Computed values

1. D023-ZrGa3 (space group I4/mmm, #139), cell and coordinates from the r²SCAN meta-GGA: r2SCAN with spin–orbit coupling resistivity–mean free path product for transport along a, constant-λ approximation 15.2 ×10⁻¹⁶ Ω m², resistivity–mean free path product for transport along c, constant-λ approximation 32.0 ×10⁻¹⁶ Ω m², resistivity scaling figure of merit ρλ (constant-λ approximation, from orientation-averaged σ) 18.4 ×10⁻¹⁶ Ω m²
2. gaseous HfCl3(O2CH), name: trichloro(formato)hafnium: r2SCAN-D4//ωB97X-D3(BJ) (remark: not checked against measurements) vertical ionisation energy (VIE) 10.85 eV, adiabatic ionisation energy 10.40 eV, vertical electron affinity 0.72 eV, EA_adiab 0.99 eV, anion vertical detachment energy 2.53 eV